First-principles data

Compound, Symmetry, Case, Method, Remark, Result
α-cristobalite SiO2(101) with 4.9 single silanols per nm², -, "band of the O-H stretch of hydrogen-bonded OH bonded to Si (one mode per cell) at the reacting site before the step O-HfCl3* + H2Se → O-HfCl2(SeH)* + HCl (earlier: HfCl4 binds at O-H and loses Cl as HCl), 1.6 nm² cell", PBEsol, "not checked against measurements; rough, from few k-points", "integrated IR absorption intensity per cell, summed over both in-plane polarisations 770 km/mol"
Mo, Im-3m, "cleavage through a sheet of Te on Mo sites in the (100) plane, 2.52 Te per nm² or 1 per 4 primitive cells of the plane, neutral cell, cut between atomic planes 1.58 Å apart", RPBE on rescaled r2SCAN geometries, not checked against measurements; may be of another magnetic state, energy per unit cross-sectional area to cleave into two relaxed surfaces 4.59 J m-2
cassiterite (tin(IV) oxide), -, "indium on the tin site adjacent to fluorine on the oxygen site, charge state +1, total spin 1/2, point group approx. Cs", r2SCAN on HSE06 geometries, -, summed spin population Σρ(F) 0.00 electrons; summed spin population Σρ(In) -0.01 electrons; summed spin population Σρ(O) 1.03 electrons; summed spin population Σρ(Sn) -0.03 electrons
Si0.5Ge0.5(100) p(2×2) buckled-dimer surface with 1.6 O atoms nm⁻² adsorbed on the initially clean surface, -, "reaction 1/2 O2(g) → O(surface), 1.23 nm² slab cell", HSE06//r2SCAN+rVV10, "r2SCAN+rVV10 missed its lab check on metals; a rebuilt layer, which a real surface needn't reach; one random arrangement of the alloy", "coverage-averaged reaction energy, 0 → this coverage -3.69 eV; mean energy change of the reaction on going from 0.8 nm⁻² to this coverage -3.73 eV"